Computed values

r2SCAN+SOC gives Sb-site Bi (Bi_Sb) in Zr3Ti3GaSb2 (space group P-62m) (1 of 6 replaced) a DOS within ~0.4 eV of E_F of 0.498 states/eV per atom.

DFT (r2SCAN) predicts that Ga-site Al (Al_Ga) in SrIn6Ga2 (space group P4/mmm) (1 of 8 replaced) has a DOS within ~0.4 eV of E_F of 0.412 states/eV per atom.